tetragonal Nb5Ge3 | r²SCAN | unit-cell parameter a 6.686 Å | unit-cell parameter c 12.03 Å | ρ 8.431 g/cc | average nearest-neighbor distance 2.630 Å | shortest Ge nearest-neighbour distance 2.540 Å | maximum first-shell bond length around germanium 3.007 Å; vs expt.: a = 10.14, c = 5.15 Å (W5Si3 type, phase composition given as NbGe0.54), density = 8.55 g/cm³ (W5Si3 type, X-ray density)
TiAgGe2 (P4/nmm, No. 129) | r²SCAN | formation enthalpy -0.2 eV atom⁻¹